Computed values

Lu2Fe3Al (P6_3/mmc, #194) by r2SCAN => formation energy from the elements -0.20 eV per atom
SrBiI (P4/nmm, #129) by r2SCAN => shear modulus μ 19 GPa, Young's modulus (Y) 48 GPa
NaInS2 (R-3m, #166) by r2SCAN => density 4.00 g/cm³, E_compound − E_competing phases -72 meV atom⁻¹, cohesive energy of the solid 3.45 eV per atom
Sr2CuAuAs2 (Pmm2, #25) by r2SCAN+rVV10 => mean atomic volume 23.4 Å³/atom
Tm(OH)3 (thulium(III) hydroxide) (Cc, #9) by optB86b-vdW => mean atomic volume 9.3 Å³/atom
WB4 (P63/mmc) by PBE => density 9.06 g/cm³, E_compound − E_competing phases 5 meV atom⁻¹, cohesive energy of the solid 6.92 eV per atom, density of states at the Fermi energy 0.10 per eV per atom
Ca2ZnWO6 (I4/m, #87) by HSE06 => calculated lowest direct bandgap 4.72 eV, density 6.01 g/cm³, E_compound − E_competing phases 76 meV atom⁻¹
HfBr3 (hafnium tribromide) (P6_3/mcm, #193) by r2SCAN+rVV10 => formation energy from the elements -1.48 eV per atom
BaMgO2 (P3_121, #152) by r2SCAN => mean atomic volume 17.0 Å³/atom
SbAsCl2F6 (Pmmn, #59) by r2SCAN+D4 => mean atomic volume 18.7 Å³/atom
BaRh2O4 (R-3m, #166) by r2SCAN => density 6.70 g/cm³, E_compound − E_competing phases 59 meV atom⁻¹, cohesive energy of the solid 4.99 eV per atom
Li2Mg(CO3)2 (R-3, #148) by HSE06 => calculated lowest direct bandgap 7.33 eV
CsNa2BP2 (I4/mmm, #139) by QSGW with the vertex => QP energy gap at the vertex-corrected QSGW level 3.63 eV, lowest direct QP bandgap (QSGW incl. vertex correction) 3.70 eV
Cs2MnVF6 (P4/mmm, #123) by r2SCAN+U => formation energy from the elements -3.03 eV per atom
Ag2BaGeSe4 (I222) by PBE => magnetic moment 0.00 Bohr magnetons per atom
β-sodium ferrite by r2SCANh => calculated lowest direct bandgap 4.10 eV, density 3.43 g/cm³; vs experimental value: density = 3.36 g/cm³ (β, orthorhombic, calculated from X-ray cell)